Compound; Space group; Case; Functional; Peak figure of merit with electrons at 600 K for the lattice scaled from 300 K
zinc-blende CdSe; F-43m; -; derived from AMSET without the carriers' screening of phonons (r²SCAN's bands fitted to HSE06's, with spin-orbit coupling), and from the phonons' Boltzmann equation (r²SCAN+rVV10); 0.082
B3 magnesium telluride; -; temperature: 600, bands: hse06, carriers: electrons, doping: 19; derived from AMSET without the carriers' screening of phonons (r²SCAN's bands fitted to HSE06's, with spin-orbit coupling), and from the phonons' Boltzmann equation (r²SCAN); 0.0424
MgSe₅Zn₄; #82; temperature: 300; derived from AMSET without the carriers' screening of phonons (r²SCAN's bands fitted to HSE06's, with spin-orbit coupling), and from the phonons' Boltzmann equation (r²SCAN); 0.0392
Pb2Bi2Te4S; P-3m1; -; derived from AMSET without the carriers' screening of phonons (r²SCAN's bands fitted to HSE06's, with spin-orbit coupling), and from the phonons' Boltzmann equation (r²SCAN+rVV10); 0.73